Calculations on AlGa5P3Sb3 [Pmm2, orthorhombic] with DSH yield a calculated largest energy gap near the Fermi level of 0.980 eV and a calculated gap between the highest occupied and lowest unoccupied levels of 0.980 eV.
Calculations on Na2H6N4C4O5F [Cm, monoclinic] (middle pair) with DFT-PBEsol yield a calculated largest energy gap near the Fermi level of 2.020 eV and a calculated gap between the highest occupied and lowest unoccupied levels of 2.020 eV.
Calculations on an arsenic atom occupying an indium lattice site (As_In) in thortveitite-type In2Ge2O7 (substituted fraction x = 1/6) with evGW0@PBEsol yield a calculated largest energy gap near the Fermi level of 3.695 eV and a calculated gap between the highest occupied and lowest unoccupied levels of 3.695 eV. When undoped In2Ge2O7 (C2/m) is measured, the band gap is 4.43 eV.
Calculations on monoclinic Sc2O3 with r2SCAN0 yield a calculated largest energy gap near the Fermi level of 6.397 eV and a calculated gap between the highest occupied and lowest unoccupied levels of 6.397 eV. As measured, Sc2O3 (bixbyite, Ia-3) has a band gap of 6.3 eV.
With DFT-HSE06, we obtain for a neutral helium interstitial (He_i) in Ca2SbAt [R-3m, rhombohedral] (28 atoms per supercell) a calculated largest energy gap near the Fermi level of 1.913 eV and a calculated gap between the highest occupied and lowest unoccupied levels of 1.913 eV.
With HISS, we obtain for a 2D slab of Mo4S5Se2Te a calculated largest energy gap near the Fermi level of 2.078 eV and a calculated gap between the highest occupied and lowest unoccupied levels of 2.078 eV.
Calculations on a neutral O vacancy (site 1 of 12) in CdGa5Al5O16 [Cm] (27-atom cell) with DFT-HSE06 yield a calculated largest energy gap near the Fermi level of 2.706 eV and a calculated gap between the highest occupied and lowest unoccupied levels of 2.706 eV.
With DD-PBE0, we obtain for BiO2 [P-1, triclinic] a calculated largest energy gap near the Fermi level of 2.396 eV and a calculated gap between the highest occupied and lowest unoccupied levels of 2.396 eV. Experimentally, BiO2 (monoclinic, C2/c) has an optical gap of 2.0 eV (powder, UV-Vis diffuse reflectance).